First-principles data

[r²SCAN + defect scattering theory] dinickel silicide (space group Pnma, no. 62), P on Si's site near Si on Ni's site, replacing one 4c Ni atom whose nearest neighbor is Si at 2.32 Å (remark: not checked against measurements): isotropic average of the dilute-limit defect resistivity per at.% = 28.1 μΩ cm per at.%, a-axis residual resistivity per atomic percent in the dilute limit = 27.6 μΩ cm per at.%, b-axis residual resistivity per atomic percent in the dilute limit = 23.0 μΩ cm per at.%, dilute-limit defect resistivity per at.% for current along c = 33.8 μΩ cm per at.%
[PBEsol + defect scattering theory] AlCu₃ (space group Pmmn, no. 59), one excess Al atom, on the Cu sublattice, displacing the host Cu, axes chosen with a < b (remark: not checked against measurements; may not be converged with the cell's size; a host atom left its site as it relaxed; may depend on the cell's size; another form has nearly the same energy): isotropic average of the dilute-limit defect resistivity per at.% = 8.48 μΩ cm per at.%
[LAK + defect scattering theory] titanium trialuminide (space group I4/mmm, no. 139), vacancy–N defect pair (Vac_Al–Nᵢ), Al(2b) vacancy in the D0₂₂ phase (remark: not checked against measurements): isotropic average of the dilute-limit defect resistivity per at.% = 16.0 μΩ cm per at.%
[PBEsol + defect scattering theory] RuSi (space group Pm-3m), interstitial B next to a vacancy of Ru (remark: not checked against measurements): residual resistivity increase per at.% of defects, dilute limit = 11.7 μΩ cm per at.%
[LAK + defect scattering theory] Al3Lu (space group Pm-3m), interstitial O next to a vacancy of Lu (remark: not checked against measurements): residual resistivity increase per at.% of defects, dilute limit = 23.7 μΩ cm per at.%
[PBEsol + defect scattering theory] CaAl₂ (space group Fd-3m, no. 227), vacancy–O defect pair (Vac_Al–Oᵢ) (remark: not checked against measurements): residual resistivity increase per at.% of defects, dilute limit = 24.4 μΩ cm per at.%
[PBEsol + defect scattering theory] cobalt disilicide (space group Fm-3m, no. 225), one excess In atom, Si-site kick-out, with the displaced Si kept in the cell (remark: not checked against measurements; less reliable, as a host atom has left its site): residual resistivity increase per at.% of defects, dilute limit = 17.4 μΩ cm per at.%